Calculated properties

We ran a mean-field microkinetic model on optB88-vdW//rev-vdW-DF2 (worse than guessing on published processes) on thermal ALD of Cu on Cu(111) from [Cu(iPr-amd)]2, then H2O2 (doses: 10 Pa for 2 s then 100 Pa for 10 s, with 5 s purges, iPr-amd: N,N'-diisopropylacetamidinate) (remark: this model missed its lab check; the precursor already loosens a ligand as it lands; the model has no sink for the precursor's carbon, so any that stays limits growth; saturation is unsure, as dense layers rebuild the surface; unlimited, CVD-like growth from an endless supply of gas) and found that its net Cu deposition per ALD cycle at 300 °C is 4900 atoms/nm².